Simulation summary

1. Sc2GaAlS6 (space group Cm): mBJ calculated band-gap energy 1.42 eV